Calculated properties

| Compound | Space group | System | Theory | Result |
|---|---|---|---|---|
| USi | Pnma | - | r²SCAN | density of electronic states g(E) within roughly 0.2 eV on either side of the Fermi level 1.272 states/eV per atom; degree of spin polarisation around E_F 35.56 %; maximum local spin moment 1.933 μB |
| HgCdGeSe4 | I-4, no. 82 | neutral vacancy on the Hg sublattice, 35-atom cell, from the pure elements | r²SCAN | E_f 2.23 eV |
| alpha-strontium metasilicate | - | K incorporated on the Sr sublattice (site 2 of 2), 1 in 6 | B3LYP | computed max. energy gap near E_F 5.834 eV; computed occupied-unoccupied gap 0.754 eV; net magnetic moment of the simulation cell (spin only) 1 μB; maximum local spin moment 0.144 μB |
| Cu6Ba2P3 | P-62m, no. 189 | Ca incorporated on the Ba sublattice, 1 in 6 | GGA-PBEsol | density of electronic states g(E) within roughly 0.4 eV on either side of the Fermi level 0.250 states/eV per atom |